Crystal & System & Theory & Remark & Photon energy at which the O K-edge absorption cross section first reaches 0.25 Mb [eV] & O K-edge XAS intensity-weighted average energy (IWAE, 528–548 eV) [eV] & Energy of the 1st of 2 peaks in the oxygen K-edge X-ray absorption spectrum [eV] & hν at the 2nd of 2 O K-edge absorption maxima [eV] \\
\hline
amorphous InGaZnO$_4$ with a low mass density of 5.24 g cm⁻³ & O atom (neighbours Ga at 1.86 Å (which has 4 O), Ga at 1.86 Å (4 O), In at 2.11 Å (5 O)), defect-free, melt-quenched sample 1, broadened by 1 eV, energy scale aligned to the experimental peak of ZnO & r2SCAN with a full core hole & such values missed their lab check; a learned potential made the glass & 532.41 & 538.71 & 534.5 & 538.2 \\